DFT results

When BaZn2(AsO4)2 in No. 14 is calculated with r2SCAN, the V_zz at the Ba nucleus is 6.90 ×10²¹ V/m², the Ba quadrupolar asymmetry parameter η_Q is 0.92, the magnitude of the Ba quadrupole coupling constant is 39.4 MHz and the highest Ba NQR frequency is 22.3 MHz.

When Ag2PdF6 in No. 162 is calculated with r2SCAN, the V_zz at the Ag nucleus is -3.03 ×10²¹ V/m², the Ag quadrupolar asymmetry parameter η_Q is 0.00, the V_zz at the F nucleus is 21.0 ×10²¹ V/m² and the F quadrupolar asymmetry parameter η_Q is 0.25.

We ran r2SCAN on CdZnS2 in R3m and found that its V_zz at the Cd nucleus is -1.03 ×10²¹ V/m², its Cd quadrupolar asymmetry parameter η_Q is 0.00, its V_zz at the Zn nucleus is -0.88 ×10²¹ V/m², its Zn quadrupolar asymmetry parameter η_Q is 0.00, its magnitude of the Zn quadrupole coupling constant is 2.60 MHz and its highest Zn NQR frequency is 0.780 MHz.

When Sc3NiPd2 in No. 123 is calculated with r2SCAN, the V_zz at the Ni nucleus is 0.70 ×10²¹ V/m², the Ni quadrupolar asymmetry parameter η_Q is 0.00, the magnitude of the Ni quadrupole coupling constant is 2.75 MHz, the highest Ni NQR frequency is 1.38 MHz, the V_zz at the Pd nucleus is -0.66 ×10²¹ V/m² and the Pd quadrupolar asymmetry parameter η_Q is 0.00.